Computed values

Q: What does PBEsol give for Cs6TeSO8F2 (F-43m) (remark: doubtful)?
A: The directionally averaged hole effective mass (harmonic mean) is 3.562 m0.

Q: What does TM give for CdPb4S5 (I4)?
A: The directionally averaged hole effective mass (harmonic mean) is 0.403 m0.

Task: estimate the r2SCAN result for Al4Ag3CuO8 (R-3m).
Answer: directionally averaged hole effective mass (harmonic mean) 0.973 m0 and E_mix (ref. CuAlO2 and AgAlO2, both R-3m) 11.62 meV per atom

Q: What does r2SCAN give for BaHfS3 (R-3c) (remark: doubtful)?
A: The directionally averaged hole effective mass (harmonic mean) is 0.371 m0.

Q: What does r2SCAN give for Al3BP3As (Pmm2)?
A: The directionally averaged hole effective mass (harmonic mean) is 0.437 m0.

Q: What does PBEsol give for ordered LaIn0.75Ga0.25O3 (P-1) (remark: doubtful)?
A: The directionally averaged hole effective mass (harmonic mean) is 2.570 m0.

Q: What does r2SCAN give for TlYSeTe (P-6m2)?
A: The directionally averaged hole effective mass (harmonic mean) is 0.270 m0.

Q: What does mTASK give for RuAsSe (P21)?
A: The directionally averaged hole effective mass (harmonic mean) is 0.866 m0.